Computed values

When As4Ba4Ti in #218 is calculated with r²SCAN+rVV10, the net magnetization is 0.00 μ_B/atom. We ran r²SCAN+rVV10 on CaF5Sb in #63 and found that its bulk modulus K is 63 GPa. We ran r²SCAN on BeRu2Ta in #225 and found that its net magnetization is 0.00 μ_B/atom. We ran r²SCAN on Ba2Pd5Sn3(121) in #72 and found that its surface formation energy is 0.86 J/m2. When Cu2FeO4(001) in #74 is calculated with r²SCAN+U+rVV10 (remark: may be polar), the surface formation energy is 1.20 J/m2. We ran r²SCAN on La6WO12 in R-3 and found that its bulk modulus K is 132 GPa. We ran RPBE on the (121) surface of Y3Cu4Ge4 in Immm (remark: on (121), C next to Ge, O to Y) and found that its ΔE‡(CO2* dissociation, RPBE) is 1.10 eV, its RPBE activation energy for CO2 dissociation from the gas phase is 0.206 eV, its final-state energy EFS for CO2 dissociation (adjacent fragments, RPBE) is 0.17 eV and its CO2 dissociation TS energy (RPBE) is 0.21 eV. We ran r²SCAN on V6Mo5Ir in Immm and found that its elongation ratio of the Wulff shape is 1.02, its flatness of the minimum-surface-energy crystal shape is 1.01, its weighted surface energy of the Wulff shape is 3.12 J/m2, its energy of formation of a 5 nm nanocrystal is 0.076 eV per atom and its Wadell sphericity of the Wulff polyhedron is 0.95. When N8RaSrTa4 in #162 is calculated with HSE, the calculated direct band gap is 3.82 eV. We ran the RPA on formation and cohesion (on r²SCAN's orbitals) on Ba2LaO3 in #71 and found that its formation energy E_f at the RPA level is -2.82 eV per atom. When Li4Ni3O16Sb2Sn3 in #8 is calculated with r²SCAN+U, the maximum local magnetic moment is 1.68 Bohr magnetons, the volume magnetization μ0M is 0.00 T and the ferromagnetic stabilization energy relative to the lowest competing magnetic order is -4 meV per magnetic atom. When Ag2Ga2Te3S in C2 is calculated with the study of doping limits (r²SCAN+rVV10, against HSE06's band edges), the n-type doping limit below the conduction band minimum is 0.57 eV and the VBM-referenced Fermi energy at the hole-doping limit is -0.15 eV.